Simulation summary

With DFT-PBEsol, we obtain for wurtzite-type AlN with strontium substituted on 4.17% and titanium on 4.17% of the cation sites (fully relaxed, single Al$_{44}$Sr$_{2}$Ti$_{2}$N$_{48}$ SQS) (remark: the same calculation in r2SCAN+rVV10 missed its lab check) an ε$_{xx}$^∞ (x ⊥ c) of 4.89 and an electronic dielectric constant along [0001] of 5.13.
Calculations on Sc-doped wurtzite AlN with Sc on 25% of cation sites ((0001) film, in-plane biaxial strain 0%, a single quasi-random Al$_{36}$Sc$_{12}$N$_{48}$ configuration) with DFT-r2SCAN (remark: the same calculation in r2SCAN+rVV10 missed its lab check) yield an ε$_{xx}$^∞ (x ⊥ c) of 4.77 and an electronic dielectric constant along [0001] of 4.99.
With DFT-PBEsol, we obtain for Ca-doped wurtzite ZnO with Ca on 25% of cation sites ((0001) film, in-plane biaxial strain -3%, a single quasi-random Zn$_{36}$Ca$_{12}$O$_{48}$ configuration) (remark: the same calculation in r2SCAN+rVV10 missed its lab check) an ε$_{xx}$^∞ (x ⊥ c) of 4.35 and an electronic dielectric constant along [0001] of 4.49.
Calculations on wurtzite-type AlN with calcium substituted on 8.33% and zirconium on 8.33% of the cation sites ((0001) film, in-plane biaxial strain +3%, a single quasi-random Al$_{40}$Ca$_{4}$Zr$_{4}$N$_{48}$ configuration) with r²SCAN+rVV10 (remark: this method missed its lab check) yield an ε$_{xx}$^∞ (x ⊥ c) of 4.75 and an electronic dielectric constant along [0001] of 4.96.